Simulation summary

Crystal & Symmetry & Case & Method & Remark & Result \\
\hline
delafossite CuLaO₂ & R3̄m & Pt substituting for Cu, 1-in-8 replacement & GGA-PBEsol & - & a 3.838 angstrom; unit cell dimension c 16.77 angstrom; average nearest-neighbor distance at the 2-coordinate dopant site 1.913 angstrom; relative change in mean atomic volume 0.625 % \\
CaBa₃ & P6̄m2 & (112̄0)-oriented surface, t_film = 4.2 Å & r2SCAN meta-GGA & doubtful: a label or description may not fit the structure that was computed & surface energy γ 0.36 J/m^2 \\
V₈N & P4₂/mnm & - & r2SCAN meta-GGA & - & a 8.675 angstrom; unit cell dimension c 2.962 angstrom; calculated density 6.281 g/cm3; mean nearest-neighbour (NN) spacing 2.196 angstrom; shortest nearest-neighbor distance 1.927 angstrom \\
Sn₅Ge₃O₈ & Pmm2 & Sb substituting for Sn (site 4 of 5), 1-in-10 replacement & r2SCAN+rVV10 & - & a 5.213 angstrom; b-axis lattice constant 5.228 angstrom; unit cell dimension c 9.095 angstrom; average nearest-neighbor distance at the 4-coordinate dopant site 2.094 angstrom; relative change in mean atomic volume -2.430 % \\
LiH₃Si₂O₆ & Fdd2 & - & r2SCAN meta-GGA & - & ω_max(Γ) of the simulation cell 3637 cm-1 \\
Cu₂SrO₃ & Pmmn & - & r2SCAN meta-GGA & - & N(E) within ~0.4 eV of E_F 0.294 states/eV per atom \\
Hf3ZrBi2P2 & P3m1 & (11-20) surface, 9.5 Å film & HSEsol & - & E_vac − E_F 4.22 eV \\
Al₃IrCa₃Si₂ & P6̄2m & - & HISS+SOC & doubtful & N(E) within ~0.2 eV of E_F 0.478 states/eV per atom \\
LaIrAl3 & I4mm & - & MACE-MPA-0 (machine-learned potential) & - & bulk modulus B_0 83 GPa \\
Co₆Ru & R3̄ & (101̄1)-oriented surface, t_film = 12.4 Å & GGA-PBEsol & - & total magnetic moment per atom 1.35 μB per atom \\
SnLaMg & I4/mmm & - & r2SCAN+SOC & - & computed energy gap 0.00 eV \\
CuTlSe & P4/nmm & neutral vacancy on the Tl sublattice, supercell size: 24 atoms & r2SCAN+rVV10 & - & average outward breathing displacement of the defect's nearest neighbours -0.032 angstrom; maximum atomic displacement in the host lattice 0.093 angstrom \\
PbAt₂ & C2/m & Te substituting for At, 1-in-24 replacement & r2SCAN+rVV10 & - & a 7.901 angstrom; b-axis lattice constant 4.585 angstrom; unit cell dimension c 7.745 angstrom; average nearest-neighbor distance at the 3-coordinate dopant site 3.072 angstrom; relative change in mean atomic volume -1.723 % \\
SnAt₂ & - & In substituting for Sn in a sheet, 1-in-12 replacement & HSE06 hybrid DFT & - & VBM depth below vacuum 5.30 eV \\
GaZn₂Ag & R3m & - & HSE06 hybrid DFT & - & C33 144.7 GPa; C44 19.94 GPa; ν_H 0.382 \\
LiZn2GaO4 & I-42m & Ag substituting for Zn, 1 in 8 & PBE0 & doubtful: the run may have ended in a false, metastable or unconverged electronic or spin state & computed maximum bandgap in the neighbourhood of the Fermi energy 2.038 eV; computed highest occupied to lowest unoccupied eigenvalue gap 0.000 eV \\
rock-salt TiN & - & Lu substituting for Ti, 1-in-16 replacement & optB88-vdW & - & N(E) within ~0.4 eV of E_F 0.411 states/eV per atom \\
RbFeO6I & P312 & - & HSE06 hybrid DFT & - & heat of formation -0.87 eV per atom \\
FeAs₄ & C2/m & - & GGA-PBEsol & - & computed energy gap 0.00 eV \\
Ru₅V₄Zr & P4/mmm & neutral vacancy on the Zr sublattice, 40-atom supercell, referenced to the pure elements & HSE06 hybrid DFT & doubtful: it includes the strain energy of another functional's geometry & defect formation energy 3.78 eV \\
PtIBrCl & C2 & - & r2SCAN meta-GGA & doubtful & directional harmonic mean hole mass ⟨1/m_h*⟩⁻¹ 5.375 mₑ \\
FeMnBaAs₂ & I4̄m2 & (100)-oriented surface, t_film = 5.9 Å & HSE03 & - & total magnetic moment per atom 1.32 μB per atom \\
Zn₂Ag₃F₈ & C2/m & - & HSE06 hybrid DFT & - & N(E) within ~0.4 eV of E_F 0.297 states/eV per atom \\
Al₂Cu₄Ti₃ & P3̄m1 & Cd substituting for Al, 1-in-8 replacement & r2SCAN meta-GGA & - & N(E) within ~0.4 eV of E_F 0.434 states/eV per atom; spin polarisation near the Fermi level 2.12 %; net magnetic moment of the simulation cell (spin only) 7.344 μB; maximum spin magnetic moment on a single atom 0.843 μB \\